Calculated properties

According to HSE06+D3(BJ), 1T-Sc<sub>2</sub>CCl<sub>2</sub> (P-3m1, trigonal) has an average volume per atom of 17.4 Å3/atom.